Simulation summary

alpha-NbO2 (I41/a), C on O's site, on the 16f site with 3 Nb neighbours at a mean 2.04 Å, with the pure elements as reservoirs by rev-vdW-DF2 with HSE06 band edges (remark: a lower state may be missing; not checked against measurements) -> defect formation energy E^f for a mid-gap Fermi level 5.65 eV, most stable charge state with the Fermi level at midgap 0.00 e
BiSbTe₃ (P2/m, monoclinic), As on the Te site, ordered alloy, 2n site with mixed 1 Sb / 2 Bi coordination, mean distance 3.04 Å, atoms exchanged with the pure elemental phases by rev-vdW-DF2 with HSE06 band edges (remark: an unsure finite-size correction; not checked against measurements) -> defect formation energy E^f for a mid-gap Fermi level 0.48 eV, most stable charge state with the Fermi level at midgap -1 e